First-principles data

compound, space group, case, method, substitution energy E_sub [eV]
Ta₆AlGe, Pm-3, "As at the Ge position, 1 of 4 replaced", HSE, -0.31